Formula & Method & Remark & Ti-I bond length in the transition state (breaking bond) [Å] & abs(ν_imag) at the TS, rigid slab [cm^-1] & net adsorbate charge at the transition state from Bader analysis [e] & ZPE(TS) − ZPE(reactant state) [eV] \\
\hline
*TiI2 → *TiI + *I on Al3Ti(110) (Al-terminated) & rev-vdW-DF2 & the program warned about an electronic state & 4.71 & 19 & -0.51 & -0.01 \\